Simulation summary

According to vdW-DF3-opt2, the Sc₂Ni₂Si(010) surface (C2/c, monoclinic) (10.0 Å thin film) has a work function Φ of 3.92 eV.